[rev-vdW-DF2//r²SCAN+rVV10] bare Cu(111), reaction HfCp(OMe)3 → Hf(OMe)3* + C5H5* (HfCp(OMe)3 = (cyclopentadienyl)trimethoxohafnium) at a full inhibitor layer of aniline (bound by aniline → C6H6N* + ½ H2; 5.4 per nm²), less one molecule per cell,, 1.48 nm² cell (remark: not checked against measurements; from a constrained structure, not a true saddle; the top may be a constrained point on the way into the layer): transition-state energy (relative to the separated reactants) = 1.56 eV, shift of the transition-state energy by the inhibitor (inhibited less uninhibited surface, each at its best site) = 1.59 eV
[transition-state theory on optB88-vdW//r²SCAN+rVV10] amorphous SiO2 with 4.1 OH per nm², reaction O-H* + MoO2Cl2 → O-MoO2Cl* + HCl at a full inhibitor layer of octylphosphonic acid (bound by OctPO3H2 + OH* → PC8H18O3* + H2O; 4.1 per nm²), less one molecule per cell,, 1.45 nm² cell, gas at 10 Pa (remark: not checked against measurements; from a constrained structure, not a true saddle; one patch of a glass that a learned potential made; the reference layer relaxed to a lower form; the separated products may be too high; the slab has a lower form; the top may be a constrained point on the way into the layer; with estimated vibrations): log10 of the net rate per site in s⁻¹, ignoring competing reactions (250 °C) = 1.6, log10 of the net rate per site in s⁻¹, ignoring competing reactions (400 °C) = 1.1, log10 of the net rate per site in s⁻¹, ignoring competing reactions (550 °C) = 0.8